The reaction Si-CH3 + HBr → Si-Br + CH4 of one molecule with one Si-CH3 bond in Si27C18O45H54 supercell representing low-k OSG (SiCOH) with 2 terminal methyls per 3 Si (attack on Si bonded to 3 O and 1 C, cleaving one 1.85 Å bond to C that carries 3 H and 1 Si, at 110°, 111° and 112° to that bond, site chosen for low TS energy) was studied in PBE0-D3(BJ) on r2SCAN+rVV10 geometries (remark: the glass is a bond-switching model), where its calculated Eg (Γ point, unreacted cell without the molecule) equals 7.91 eV, its calculated zone-centre energy gap of the cell before the neighbouring molecule reacts equals 7.67 eV, its calculated gamma-point energy gap of the simulation cell at the TS geometry equals 5.45 eV and its calculated Γ–Γ gap of the periodic cell in the product configuration equals 7.72 eV.